HSE06 on r2SCAN geometries run on underdense amorphous InGaZnO4 of density 5.24 g/cm³, Ga atom (neighbours O at 1.85, 1.92, 1.99 and 2.00 Å; H at 1.65 Å; nearest metal In at 3.08 Å; 1.65 Å from the defect) at interstitial H (charge -1; as H on metal; nearest metals Ga at 1.6 Å, In at 2.0 Å, Ga at 2.9 Å, Ga at 3.1 Å and Ga at 3.1 Å) (remark: such values missed their lab check; a learned potential made the glass; usually not the lowest form at this charge) finished: NQCC C_Q for Ga-71 = -7.7 MHz, asymmetry parameter η of the electric field gradient tensor = 0.79